## inverse spinel zinc orthostannate (P4122), F_i
r2SCAN results
remark: the guest may have taken a host atom's site
F–Sn nearest-neighbour bond length for charge +2: 2.14 Å
F–Zn nearest-neighbour bond length for charge +1: 2.12 Å